crystal; case; functional; remark; change in the vacuum level difference across the slab relative to the undoped slab (positively polarised face minus negatively polarised face) [eV]
unsupported 6-cation-layer (001) slab cleaved from ferroelectric o-Hf0.5Zr0.5O2 (Pca21); polarization along c, alternating Hf and Zr planes, 1×2 surface cell, 2 × (OH⁻ on +P, H⁺ on −P), 2 Lu on Hf sites and 1 O vacancy per 53 Å² cell, dopants in the surface cation layer on the −P side; r2SCAN+rVV10; "not checked against measurements; sensitive to the arrangement of H"; 0.05
unsupported 6-cation-layer (111) slab cleaved from ferroelectric o-Hf0.5Zr0.5O2 (Pca21); polar axis c, Hf and Zr in alternate planes, 1×2 cell, with 2 × (OH⁻ added on the positive face and H⁺ added on the negative face), doped with 1 Si for Hf per 91 Å² cell, dopants in the outermost cation layer at the polarization's negative face; r2SCAN+rVV10; "not checked against measurements; sensitive to the arrangement of H"; -0.31